Calculated properties

gamma''-NbNi$_{3}$
functional: WC
DOS near E$_{F}$ (about ±0.2 eV): 0.415 states/eV per atom
mean Fermi velocity ⟨v$_{F}$⟩: 4.053 10⁵ m/s